Calculated properties

When a FeNiSi2(100) slab (No. 4) (4.5 Å film) is calculated with PET-OMat-S (machine-learned potential), the surface energy is 1.55 J/m². When the (11-20) surface of In2GaAsSb2 (P3m1) (8.8 Å film) is calculated with PET-OMat-S (machine-learned potential), the surface energy is 0.38 J/m². We ran DFT (PBE) on the (110) surface of VB (Fm-3m) (6.1 Å film) and found that its surface energy is 3.97 J/m². When the (100) surface of Co2Pd (Immm) (5.2 Å film) is calculated with DFT (PBEsol), the surface energy is 2.32 J/m².